DFT results

AgCuF6 (No. 149)
functional: r2SCAN
volume: 12.0 Å³ per atom

chalcopyrite copper gallium telluride, ε_[100] = +1.5%, uniaxial
functional: PET-OMat-S (machine-learned potential)
volume: 28.3 Å³ per atom